First-principles data

Ga2AlB2As5 in Cm | r2SCAN | min. B–1NN distance: 2.094 Å | largest B–ligand distance in the first coordination shell: 2.218 Å